Simulation summary

With r²SCAN molecular dynamics, we obtain for one impact of a neutral 5 eV Cl atom on Si(100)-(2×1) surface with all dimers doubly occupied by Br (one per dimer atom) (incident along the normal, aimed at a point 0.1 Å from the highest Si atom, on a line that passes 0.77 Å from Br 2.1 Å above the top and 0.10 Å from Si at the top, slab at 0 K, depths below the host's highest atom, negative above it) (remark: one trajectory, not a mean) a distance from the impinging particle to its closest neighbor after 1.3 fs of simulation time of 3.86 Å, a distance from the impinging particle to its closest neighbor after 13 fs of simulation time of 3.25 Å, a distance from the impinging particle to its closest neighbor after 24.7 fs of simulation time of 2.64 Å, a distance from the impinging particle to its closest neighbor after 36.7 fs of simulation time of 2.06 Å, a distance from the impinging particle to its closest neighbor after 45.6 fs of simulation time of 1.85 Å and a distance from the impinging particle to its closest neighbor after 57.5 fs of simulation time of 2.11 Å.
With r²SCAN molecular dynamics, we obtain for one impact of a neutral 25 eV He atom on pristine tungsten (100) surface (incident along the normal, on a line that passes 0.55 Å from W at the top and 1.49 Å from W 1.5 Å below the top, slab at 0 K, depths below the host's highest atom, negative above it) (remark: one trajectory, not a mean) a distance from the impinging particle to its closest neighbor after 13.1 fs of simulation time of 1.93 Å, a distance from the impinging particle to its closest neighbor after 17.1 fs of simulation time of 2.30 Å, a distance from the impinging particle to its closest neighbor after 22.9 fs of simulation time of 2.61 Å, a distance from the impinging particle to its closest neighbor after 28.7 fs of simulation time of 2.85 Å and a distance from the impinging particle to its closest neighbor after 32.5 fs of simulation time of 3.62 Å.